Calculated properties

Au4Cu2La [I4/mmm, tetragonal] by r2SCAN meta-GGA → field gradient Vzz (Au) 18.9 ×10²¹ V/m², field gradient's asymmetry (Au) 0.33
Cu2AlBr6 [Ibam] by HSE06 hybrid DFT → sizes of the largest moments within atomic spheres (Cu) 0.52 μB
GeAt4O12 [P-1, triclinic], W dopant on an At site (WAt), 2i site, fractional coordinates 0.49, 0.78, 0.73, in equilibrium with the competing phases the host would decompose into by r2SCAN with HSE06 band edges → formation energy with Fermi level in mid gap 0.42 eV
DyRbO2 [R-3m, rhombohedral], Mn dopant on a Dy site (MnDy), optimal growth conditions for forming the defect by r2SCAN with HSE06 band edges → formation energy with Fermi level in mid gap 1.42 eV
In4PtIrY2 [Amm2, orthorhombic], Mössbauer signal from 193Ir nuclei by r2SCAN meta-GGA → quadrupole splitting (Ir) 1.18 mm/s, field gradient Vzz (Ir) 6.82 ×10²¹ V/m², field gradient's asymmetry (Ir) 0.87
BaMnC [P4/nmm] by r2SCAN + spin-orbit coupling → orbital moments (spins along c, Ba) 0.001 μB, orbital moments (spins along c, Mn) 0.020 μB, orbital moments (spins along a, Ba) 0.002 μB, orbital moments (spins along a, Mn) 0.011 μB
Ba2AuGa4Al3 [P-4m2], 197Au Mössbauer spectrum by r2SCAN meta-GGA → quadrupole splitting (Au) -0.59 mm/s, field gradient Vzz (Au) -5.52 ×10²¹ V/m², field gradient's asymmetry (Au) 0.00
BaHgS2 [Pmc21] by HSE06 + spin-orbit coupling → undoped Seebeck coefficient (900 K) -768 μV/K